DFT results

r²SCAN predicts that Hf3N (space group R-3c, #167) has a surface energy of the lowest termination of the easiest face at the N-rich limit of 2.02 J/m² and a work function of the lowest termination of the easiest face at the N-rich limit of 4.02 eV.
r²SCAN gives Hf4ZnN2 (space group R-3m, #166) (rich: N) a surface energy of the lowest termination of the easiest face at the N-rich limit of 1.68 J/m² and a work function of the lowest termination of the easiest face at the N-rich limit of 4.18 eV.
r²SCAN predicts that MgHf2N3 (space group Pnma) has a surface energy of the lowest termination of the easiest face at the N-rich limit of 1.51 J/m².
r²SCAN gives Hf5Si3N (space group P63/mcm, #193) a surface energy of the lowest termination of the easiest face at the N-rich limit of 1.97 J/m² and a work function of the lowest termination of the easiest face at the N-rich limit of 3.84 eV.
r²SCAN gives ZnZr8N4 (space group I4/m, #87) a surface energy of the lowest termination of the easiest face at the N-rich limit of 1.68 J/m² and a work function of the lowest termination of the easiest face at the N-rich limit of 3.59 eV.
r²SCAN gives ScZr5N4 (space group C2/m) a surface energy of the lowest termination of the easiest face at the N-rich limit of 1.53 J/m² and a work function of the lowest termination of the easiest face at the N-rich limit of 3.30 eV.